Simulation summary

TiRuPt2Si5 (P3m1), -1.5% uniaxial strain along [0001] by DFT (PBEsol) → D(E) averaged from about 0.2 eV below to about 0.2 eV above E<sub>F</sub> 0.372 states/eV per atom, strain energy 1.937 meV per atom, σ (uniaxial, tension positive) -2.236 GPa
In<sub>4</sub>BAs<sub>4</sub>Sb (R3m) by DFT (r2SCAN) → D(E) averaged from about 0.2 eV below to about 0.2 eV above E<sub>F</sub> 0.062 states/eV per atom
Zr-Pd-In compound Zr<sub>4</sub>Pd<sub>5</sub>In (P4/mmm), ε_[110] = -1%, uniaxial by hybrid DFT (HSE06) → D(E) averaged from about 0.2 eV below to about 0.2 eV above E<sub>F</sub> 0.674 states/eV per atom, strain energy 0.677 meV per atom, σ (uniaxial, tension positive) -1.069 GPa
Ba-Ni-Sn compound Ba<sub>2</sub>Ni<sub>2</sub>Sn (C2/c) by r²SCAN+rVV10 → D(E) averaged from about 0.2 eV below to about 0.2 eV above E<sub>F</sub> 0.774 states/eV per atom